Simulation summary

[HSE06 hybrid DFT] SrGe2 [R-3m], neutral Ge vacancy (site 2 of 2), 24-atom cell, Ge-rich (remark: doubtful: it includes the strain energy of another functional's geometry): ΔEf = 1.06 eV
[HSE06 hybrid DFT] Cu2Sb-type manganese aluminum germanide [P4/nmm, tetragonal]: magnetization M = 1.19 Bohr magnetons per atom; vs measured: saturation moment per atom 0.567 μB (Cu2Sb type, spontaneous moment)
[HISS] CrGe (chromium monogermanide) [P6/mmm, hexagonal], (101̄0) facet, 10.0 Å film: calculated bandgap = 0.00 eV
[r²SCAN+rVV10+SOC] Ti₂NbZn [I4/mmm, tetragonal], neutral N interstitial defect, 36-atom cell: mean density of states in a window of roughly ±0.4 eV centred on EF = 0.887 states/eV per atom
[vdW-DF3-opt2] Y3Ni2Si2 [Immm], (100) surface, 10.0 Å film: work function φ = 3.85 eV
[DFT-LDA] Ga₈P₅As₃ [R3m, rhombohedral], neutral antisite Ga on the P sublattice (site 2 of 5), 48-atom cell, from the pure elements (remark: doubtful: it includes the strain energy of another functional's geometry): ΔEf = 2.37 eV
[DFT (PBEsol)] (111)-oriented cubic rubidium hexaiodopalladate surface, 6.4 Å film: ionization potential = 5.44 eV
[HSE06+D3(BJ)] CuS₂C₂O₆F₆ [P1̄, triclinic]: calculated bandgap = 3.89 eV
[DFT (PBEsol)] VIrCo [P63/mmc]: mean density of states in a window of roughly ±0.4 eV centred on EF = 0.744 states/eV per atom
[r2SCAN meta-GGA] Rh2InP [Pmmn]: lattice parameter a = 3.553 Å, cell length b = 5.627 Å, length of lattice vector c = 6.541 Å
[r2SCAN meta-GGA] Y3Ag2Al [P-3m1]: mean density of states in a window of roughly ±0.4 eV centred on EF = 0.712 states/eV per atom
[PET-OMat-S (machine-learned potential)] K₂Na₂SSe [P4mm, tetragonal], neutral interstitial K, 24-atom cell, from the pure elements: ΔEf = 1.58 eV